Calculated properties

[DFT-r2SCAN] Y2Ni3PdSi4 in P-4m2, No. 115: reflectivity at 450 nm = 44 %, reflectivity at 550 nm = 46 %, reflectivity at 633 nm = 50 %, reflectivity at 650 nm = 51 %
[r²SCAN+rVV10] Sr3PtI3 in P21/m, No. 11: calculated band-gap energy = 0.0 eV
[r²SCAN+rVV10] SrCd3Cl8 in R-3m: conduction-band effective mass = 0.42 m_e
[DFT-r2SCAN] Sr2Pd3PtSn4 in P-4m2, No. 115: Sn 5p electron count per atom (filled states) = 2.9, occupied Sn 5p band centre relative to EF = -2.90 eV